Task: estimate the DFT (PBEsol) result for randomly placed Cl atoms on Mo sites in Mo (Im-3m) (12.0 per 100 lattice sites) (remark: many defects may have changed form on relaxing).
Answer: shortest Cl–Cl distance 2.63 Å, minimum Cl–Mo nearest-neighbor distance 2.31 Å and shortest Mo–Mo distance 2.48 Å

Task: estimate the HSE06 on r2SCAN geometries result for Cd replacing Zn at a full screw dislocation in TeZn (F-43m) (b = 1/2⟨110⟩, u = ⟨110⟩, minimum-energy core found, linear defect density of one per 17.3 Å) (remark: the same calculation in r2SCAN missed its lab check in Si).
Answer: defect–dislocation binding energy for q = 0, positive for attraction 0.20 eV

Q: What does RPBE//rev-vdW-DF2 give for Zr(cyclo[C(CH2)CHCHCHCH])(MeCp) adsorbed on Al-terminated D023-ZrAl3(110) (remark: the same calculation in rev-vdW-DF2 missed its lab check)?
A: The formation energy relative to Zr(s), CH4(g) and H2(g) is 13.54 eV.

Task: estimate the G0W0@ωB97X-D3(BJ)//ωB97X-D3(BJ) result for gaseous La(SH)3 (name: tris(sulfanyl)lanthanum) (remark: not checked against measurements).
Answer: vertical ionization energy from occupied level 1 (counted from the HOMO, degenerate levels as one) 9.5 eV, vertical ionization energy from occupied level 2 (counted from the HOMO, degenerate levels as one) 9.8 eV, vertical ionization energy from occupied level 3 (counted from the HOMO, degenerate levels as one) 9.8 eV, vertical ionization energy from occupied level 4 (counted from the HOMO, degenerate levels as one) 10.4 eV, vertical ionization energy from occupied level 5 (counted from the HOMO, degenerate levels as one) 13.6 eV and vertical ionization energy from occupied level 6 (counted from the HOMO, degenerate levels as one) 21.1 eV

Q: What does DFT (PBEsol) give for the band of the O-H stretch of OH bonded to Ga (one mode per cell) at the reacting site after the step O-SiH3* + H2O → O-SiH2(OH)* + H2 (earlier: SiH3(NiPr2) binds at O-H and loses NiPr2 as HNiPr2) on amorphous InGaZnO4 with a surface OH density of 6.9 nm⁻² (computational cell 1.2 nm² in area) (remark: not checked against measurements; one small patch, and a learned potential made the glass; the product may have lower forms; rough, from few k-points)?
A: The I_IR per cell (in-plane, x + y) is 76 km/mol.

Task: estimate the r2SCAN+rVV10 result for polar Pca2₁ ZrO2 containing Ga on 6.25% of cation sites together with compensating O-site vacancies on 1.56% of O sites (epitaxially strained to the (001) plane of the polar phase at +2% biaxial strain, in its own lowest-energy orientation, single Zr30Ga2O63 SQS) (remark: not checked against measurements).
Answer: total energy difference with respect to the Pca2_1 ferroelectric film -10.9 meV per formula unit

Task: estimate the harmonic transition-state theory on RPBE//rev-vdW-DF2 result for the reaction Ni(CH2CHCH2)(Cp)* → Ni(CH2CCH2)(Cp)* + H* on Ni-terminated δ-Ni2Si(100) (axes b < a < c) precovered with 3.8 Cl per nm² (slab area 1.05 × 10⁻¹⁴ cm² per cell) (remark: the layer rearranges into a higher form than its reference, and a lower one may exist; may be too fast, as any rise to the separated fragments isn't counted; the reactant is unbound in this method, so this means little).
Answer: log10 of the forward rate constant in s⁻¹ at 200 °C 0.6, log10 of the forward rate constant in s⁻¹ at 300 °C 2.8 and log10 of the forward rate constant in s⁻¹ at 400 °C 4.4

Q: What does optB88-vdW//rev-vdW-DF2 give for the reaction AlH2(acac)* → AlH(acac)* + H* on Co(0001) (acac: acetylacetonate) (remark: the same calculation in rev-vdW-DF2 missed its lab check)?
A: The activation energy from the adsorbed reactant is 0.03 eV and the transition-state energy relative to the gas-phase reactant is -1.80 eV.